DFT results

We ran DFT-PBEsol on diffusion of the interstitial N along the coincidence interface of Al3Sc(111) with O-terminated α-quartz SiO2(0001) (3:4 heterointerface supercell, azimuthal angle 30°, misfit strain of 1.7% and 1.7% accommodated in SiO2) (remark: the same calculation in r2SCAN missed its lab check; an idealized interface; a lower structure may exist) and found that its diffusion barrier along [10-1] is 1.57 eV, its diffusion barrier along [-12-1] is 1.57 eV, its minimum migration barrier over directions, relative to the bulk value is 0.47 eV and its migration barrier in the easiest direction minus the bulk's, plus the segregation energy is -1.10 eV.